According to ωB97X-D3(BJ), gaseous FeO2 (name: iron dioxide) (remark: a ground state's spin is unsure) has a zero-point vibrational energy (ZPVE) of 0.141 eV.
According to ωB97X-D3(BJ), gaseous CoF (name: cobalt monofluoride) (remark: a ground state's spin is unsure) has a zero-point vibrational energy (ZPVE) of 0.039 eV and a harmonic wave number ν̃_harm of 625 cm^-1.
According to ωB97X-D3(BJ), gaseous Mo(NtBu)2⁻ (quartet, anion of: bis(tert-butylimido)molybdenum) has a zero-point vibrational energy (ZPVE) of 6.842 eV.
At the ωB97X-D3(BJ) level, gaseous SnF(NH2)⁻ (doublet, anion of: amidofluorotin) shows a zero-point vibrational energy (ZPVE) of 0.691 eV, a lowest harmonic vibrational frequency of 136 cm^-1 and a highest harmonic vibrational frequency of 3579 cm^-1.
According to ωB97X-D3(BJ), gaseous InF(NH2)2⁺ (doublet, cation of: diamidofluoroindium) has a zero-point vibrational energy (ZPVE) of 1.383 eV, a lowest harmonic vibrational frequency of 88 cm^-1 and a highest harmonic vibrational frequency of 3668 cm^-1.
At the ωB97X-D3(BJ) level, gaseous ZrCl3(NHtBu) (name: (tert-butylamido)trichlorozirconium) shows a zero-point vibrational energy (ZPVE) of 3.871 eV.
According to ωB97X-D3(BJ), gaseous MoCl2Br2⁻ (quartet, anion of: dibromodichloromolybdenum) has a zero-point vibrational energy (ZPVE) of 0.099 eV, a lowest harmonic vibrational frequency of 46 cm^-1 and a highest harmonic vibrational frequency of 397 cm^-1.
According to ωB97X-D3(BJ), gaseous OF2⁻ (doublet, much stretched, anion of: oxygen difluoride) has a zero-point vibrational energy (ZPVE) of 0.089 eV.
At the ωB97X-D3(BJ) level, gaseous GaMe2(OMe)⁺ (doublet, cation of: methoxodimethylgallium) shows a zero-point vibrational energy (ZPVE) of 3.025 eV.
At the ωB97X-D3(BJ) level, gaseous RhI4⁺ (triplet, rearranged, cation of: rhodium tetraiodide) (remark: a ground state's spin is unsure) shows a zero-point vibrational energy (ZPVE) of 0.074 eV, a lowest harmonic vibrational frequency of 31 cm^-1 and a highest harmonic vibrational frequency of 272 cm^-1.
According to ωB97X-D3(BJ), gaseous InMe(OtBu) (name: (tert-butoxo)(methyl)indium) has a zero-point vibrational energy (ZPVE) of 4.368 eV.
According to ωB97X-D3(BJ), gaseous Mg(O2CH)⁻ (singlet, anion of: (formato)magnesium) has a zero-point vibrational energy (ZPVE) of 0.604 eV, a lowest harmonic vibrational frequency of 93 cm^-1 and a highest harmonic vibrational frequency of 2900 cm^-1.
According to ωB97X-D3(BJ), gaseous MoOCl(OiPr)⁻ (doublet, anion of: chloro(isopropoxo)oxomolybdenum) has a zero-point vibrational energy (ZPVE) of 2.766 eV.
At the ωB97X-D3(BJ) level, gaseous IrOCl (name: chlorooxoiridium) shows a zero-point vibrational energy (ZPVE) of 0.100 eV.
According to ωB97X-D3(BJ), gaseous InEt2Cl⁻ (doublet, anion of: chlorodiethylindium) has a zero-point vibrational energy (ZPVE) of 3.506 eV.
At the ωB97X-D3(BJ) level, gaseous Sb(SH)2⁺ (singlet, cation of: bis(sulfanyl)antimony) shows a zero-point vibrational energy (ZPVE) of 0.543 eV, a lowest harmonic vibrational frequency of 137 cm^-1 and a highest harmonic vibrational frequency of 2722 cm^-1.
At the ωB97X-D3(BJ) level, gaseous GeH3(vinyl)⁺ (doublet, cation of: vinylgermane) shows a zero-point vibrational energy (ZPVE) of 1.720 eV.
According to ωB97X-D3(BJ), gaseous TiH3Cl⁺ (doublet, rearranged, cation of: chlorotrihydridotitanium) has a zero-point vibrational energy (ZPVE) of 0.618 eV, a lowest harmonic vibrational frequency of 182 cm^-1 and a highest harmonic vibrational frequency of 4051 cm^-1.
At the ωB97X-D3(BJ) level, gaseous BH3(CO)⁻ (doublet, anion of: carbonyltrihydridoboron) shows a zero-point vibrational energy (ZPVE) of 0.935 eV, a lowest harmonic vibrational frequency of 75 cm^-1 and a highest harmonic vibrational frequency of 2368 cm^-1.
According to ωB97X-D3(BJ), gaseous SiCpCl⁻ (doublet, rearranged, anion of: chloro(cyclopentadienyl)silicon) has a zero-point vibrational energy (ZPVE) of 2.289 eV.
At the ωB97X-D3(BJ) level, gaseous MoSF2 (name: difluorosulfidomolybdenum) shows a zero-point vibrational energy (ZPVE) of 0.148 eV.
At the ωB97X-D3(BJ) level, gaseous Ti(NEt2)⁺ (triplet, rearranged, cation of: (diethylamido)titanium) shows a zero-point vibrational energy (ZPVE) of 3.777 eV.
At the ωB97X-D3(BJ) level, gaseous Ge(OEt)3 (name: triethoxogermanium) shows a zero-point vibrational energy (ZPVE) of 5.783 eV.
According to ωB97X-D3(BJ), gaseous TeH(NHMe)⁺ (doublet, cation of: hydrido(methylamido)tellurium) has a zero-point vibrational energy (ZPVE) of 1.664 eV, a lowest harmonic vibrational frequency of 94 cm^-1 and a highest harmonic vibrational frequency of 3597 cm^-1.